Calculated properties

With HSE06, we obtain for LiAgSe (space group F-43m) a computed smallest direct gap of 1.234 eV.
Calculations on LaAuSi (space group P63mc) with AM05 yield a volume of 22.5 Å³/atom.
Calculations on AuIn2 (space group Fm-3m) with r2SCAN yield a bulk modulus of 67 GPa.
Calculations on Mg3O2Se (space group Immm) with r²SCAN+D3(BJ) yield a formation energy of -2.16 eV/atom.
With r²SCAN+SOC, we obtain for VPd (space group P4/mmm) a formation energy of -0.19 eV/atom.
Calculations on SnCaNa2STe3 (space group Cm) with optB88-vdW (remark: doubtful: it includes the strain energy of another functional's geometry) yield a formation energy of -0.87 eV/atom.
Calculations on ordered Ga0.5Al0.5N (space group R3m) ((10-10) plane strained biaxially by +2%, remaining dimensions unchanged) with PBEsol yield an energy relative to the unstrained cell of 12.58 meV/atom and a mean in-plane stress, positive in tension of 8.842 GPa.
Calculations on Mn4TiSc (space group F-43m) with PBEsol+SOC yield a density of states within about 0.2 eV of the Fermi level of 1.256 states/eV per atom, a largest spin moment on one atom of 0.438 μB and a largest orbital moment on one atom, in size of 0.015 μB.